DFT results

vanadium(III) nitride (P-6m2, hexagonal), Hf impurity, rich limits set by the pure elements or spontaneous vacancies, ignoring other compounds
functional: optB86b-vdW on r2SCAN geometries
remark: the same calculation in r2SCAN missed its lab check; this route is in doubt
equilibrium activation energy of diffusion by V vacancies, from its most stable site (V-rich): 6.67 eV
equilibrium activation energy of diffusion by V vacancies, from its most stable site (N-rich): 3.94 eV

divanadium nitride (P-31m, trigonal), Pd impurity, rich limits set by the pure elements or spontaneous vacancies, ignoring other compounds
functional: optB86b-vdW on r2SCAN geometries
remark: the same calculation in r2SCAN missed its lab check
equilibrium activation energy of diffusion by V vacancies, from its most stable site (V-rich): 5.10 eV
equilibrium activation energy of diffusion by V vacancies, from its most stable site (N-rich): 3.45 eV